Cs$_3$CoCl$_5$ (cesium cobalt chloride) (space group I4/mcm), Se$_{Cl}$ defect (next to 1 Co), 1 in 20; r2SCAN+rVV10; total spin moment per cell 13 μ_B; largest local magnetic moment (spin contribution) 2.641 μ_B
Fe-Zn-Al compound Fe$_2$ZnAl (space group I-4m2); vdW-DF2; density of electronic states g(E) within roughly 0.2 eV on either side of the Fermi level 0.643 states/eV per atom; average Fermi velocity 3.833 10⁵ m/s; near-E$_F$ spin polarization -39.60 %; largest local magnetic moment (spin contribution) 2.255 μ_B
W2SSe3 (space group Imm2), neutral W interstitial, 24-atom cell, from the pure elements; DFT-r2SCAN (remark: doubtful: it includes the strain energy of another functional's geometry); E$_{form}$ 4.76 eV
La2TeH4 (space group R-3m), P substituting for Te, 14.3% P; DFT-r2SCAN; lattice parameter along the a axis 4.103 angstrom; average distance from the dopant site to its 14 nearest neighbors 3.291 angstrom; volumetric strain based on volume per atom -1.231 %
TaCo$_2$B$_4$ (tantalum cobalt boride) (space group Immm); DFT-HSE06; density of electronic states g(E) within roughly 0.2 eV on either side of the Fermi level 0.204 states/eV per atom
Na2LiWO3F3 (space group R3); DFT-r2SCAN (remark: doubtful); hole eff. mass (directional harmonic avg.) 5.401 mₑ
AlBNP (space group Pmc2$_1$), neutral V$_{Al}$ defect, 64-atom cell; DFT-PBEsol (remark: doubtful: the cell isn't fully relaxed); total spin moment per cell 1.093 μ_B; largest local magnetic moment (spin contribution) 0.205 μ_B
IrCo5 (space group P-62m), Zn substituting for Co (next to 9 Co and 3 Ir), 1 in 30; DFT-r2SCAN; ΔE$_{sub}$ 0.04 eV
ZrTi$_2$TaN$_4$ (zirconium titanium tantalum nitride) (space group P2/m), Pb$_{Zr}$ defect, 1 in 4; DFT-PBEsol; density of electronic states g(E) within roughly 0.4 eV on either side of the Fermi level 0.406 states/eV per atom
Ni-In-Al compound Ni$_3$InAl$_2$ (space group P4/mmm); DFT-PBEsol; volume per atom 12.8 Å3/atom
Mn3Pt (space group Pm-3m), (311) surface, 6.5 Å film; DFT-HSE06 (remark: doubtful: it includes the strain energy of another functional's geometry); specific surface energy -0.12 J/m2
Pd-Ni-Cu compound PdNi$_4$Cu$_4$ (space group I4/mmm), (001) slab, 3.5 Å film; r2SCAN+rVV10; work function Φ 4.87 eV
ScPtSn, (110) film, about 9 Å thick, with Pd for the outermost Pt; DFT-r2SCAN; density of electronic states g(E) within roughly 0.2 eV on either side of the Fermi level 0.692 states/eV per atom
SrCl$_4$ (strontium chloride) (space group P-1), Te$_{Cl}$ defect (site 3 of 4), 1 in 24; WC; ΔE$_{sub}$ 1.02 eV
Hf-Pt-Ga compound Hf$_2$Pt$_9$Ga (space group P4/mmm), neutral V$_{Pt}$ defect (site 2 of 4), 24-atom cell, from the pure elements; r2SCAN+SOC (remark: doubtful: it includes the strain energy of another functional's geometry); E$_{form}$ 2.04 eV
Y-Ag-Al compound Y$_3$Ag$_2$Al$_7$ (space group R-3m), Zr$_{Y}$ defect (20-fold site), 8.33% Zr; MS-PBEl; density of electronic states g(E) within roughly 0.4 eV on either side of the Fermi level 0.342 states/eV per atom